[PET-OMAD-S (machine-learned potential)] VNO [P21/c]: volume = 9 Å³/atom
[LDA] BeZn3Se2Te2 [Pmm2], under an applied pressure of 1.5 GPa: calculated band gap = 1.3 eV
[HSE06] SrCaN4 [C2]: density of states within about 0.2 eV of the Fermi level = 0.368 states/eV per atom
[optB88-vdW] Al3BNP3 [Cm], at 4 GPa: volume = 15 Å³/atom